r2SCAN gives an In atom (with a share of the trapped electrons; neighbours O at 2.12, 2.23, 2.38 and 2.51 Å; nearest metal Zn at 2.80 Å; 2.46 Å from the defect) at interstitial H (charge -1; as a hydroxyl; nearest metals Ga at 2.4 Å, In at 2.5 Å, Zn at 2.6 Å, In at 2.7 Å and Zn at 2.7 Å) in melt-quenched amorphous InGaZnO₄ (quench rate 270 K/ps) (remark: a learned potential made the glass; it may ionize in a larger cell; metals trap two of the electrons, and in HSE06 such forms are almost never as stable as charge +1; includes a lasting rearrangement of the glass) a gain of s electrons in the atom's sphere (relative to the same atom without the defect) of 0.21.